Simulation summary

In the lab, LaCo5 (P6/mmm) shows a density of 8.03 g/cm³ (approximate).
Q: What does r2SCAN meta-GGA give for CaCu5-type LaCo<sub>5</sub>?
A: The mass density is 8.13 g/cm³, the energy relative to competing phases is 66 meV per atom, the atomisation energy per atom is 4.55 eV atom⁻¹ and the electronic density of states at the Fermi level N(E<sub>F</sub>) is 0.77 per eV per atom.

Q: What does r2SCAN meta-GGA give for Mg<sub>2</sub>ZrAu [No. 40]?
A: The mass density is 7.02 g/cm³, the energy relative to competing phases is 205 meV per atom, the atomisation energy per atom is 3.34 eV atom⁻¹ and the electronic density of states at the Fermi level N(E<sub>F</sub>) is 0.65 per eV per atom.

Q: What does r2SCAN+rVV10 give for Rh<sub>2</sub>GeS<sub>5</sub> [No. 2]?
A: The mass density is 5.05 g/cm³, the energy relative to competing phases is 41 meV per atom and the atomisation energy per atom is 4.40 eV atom⁻¹.

Task: estimate the r2SCAN+U result for MgMnScO<sub>4</sub> [No. 10].
Answer: mass density 3.95 g/cm³ and energy relative to competing phases 50 meV per atom